initially bare Cu(111), after adsorbing 18.2 H per nm², 0.66 nm² cell by r²SCAN+rVV10 (remark: from a provisional projection) -> bond-averaged H–Cu ICOHP for added H with 3-fold Cu coordination in an fcc hollow -1.29 eV, mean hydrogen–copper bond order from ICOBI for added hydrogen bound to 3 copper atoms in a face-centered cubic hollow site 0.16